compound & case & theory & remark & result \\
\hline
amorphous HfO2 with 6.7 OH per nm² & C atom (in a molecule with no bond to the surface; bonded to 3 H and C; one of 2 alike) of intact adsorbed 3-hexyne, coverage 0.84 per nm² & HSE06 ΔSCF on r2SCAN+rVV10 geometries & its lab check passed, but had no case like this; one small patch, and a learned potential made the glass & C 1s binding energy (referenced to the vacuum level of the adsorbate-free surface, calibrated to one measured line) 289.50 eV \\
a-SiO₂ (4.1 OH/nm²) & band of the scissor of CH2 bonded to C and N (2 modes per cell) at the reacting site after the step O-H* + SiMe3(NC4H8) → O-SiMe2(NC4H8)* + CH4, in-plane cell area of 1.5 nm² & r2SCAN+rVV10 & such values missed their lab check in r2SCAN+rVV10; one small patch, and a learned potential made the glass; the product may have lower forms & intensity-weighted band center in the harmonic approximation 1500 cm^-1 \\